DFT results

| formula | system | theory | remark | result |
|---|---|---|---|---|
| Si(111) with an on-top H monolayer (one per top Si) plus an additional 0.9 HF per nm² | recoil ejection of F from the surface, T = 0 K, cell area A = 1.15 nm², outward recoil ⊥ surface, outermost F bound to 1 surface Si | PBEsol on r²SCAN geometries | the same calculation in r2SCAN missed its lab check on differences between elements' cohesive energies | E_removal (neutral F to infinite separation, unrelaxed) 6.20 eV |
| α-cristobalite SiO2(101) with 4.9 F per nm² | recoil ejection of O from the surface, kick 50° from the outward normal at a random open azimuth to the O atom, which has 2 O-Si bonds to the surface and lies 1.42 Å below the highest atom, 1.63 nm² cell at 0 K | r²SCAN+rVV10 on r²SCAN geometries | not checked against measurements | E_removal (neutral O to infinite separation, unrelaxed) 9.56 eV |
| clean Si0.5Ge0.5(100) p(2x2) slab with tilted dimers | recoil ejection of Si from the surface, kick along the outward normal to the Si atom, which has 2 Si-Ge and 1 Si-Si bonds to the surface and lies 0.90 Å below the highest atom, 1.22 nm² cell at 0 K | DFT (r2SCAN) | not checked against measurements | E_removal (neutral Si to infinite separation, unrelaxed) 6.06 eV |
| fluorinated monoclinic HfO2(001), with 7.6 bridging F per nm² | recoil ejection of O from the surface, O sitting 1.71 Å below the top atom, 3-fold coordinated to substrate Hf, kicked straight out along the normal, lateral cell area 1.06 nm², 0 K | HSE06 on r²SCAN geometries | not checked against measurements | E_removal (neutral O to infinite separation, unrelaxed) 9.60 eV |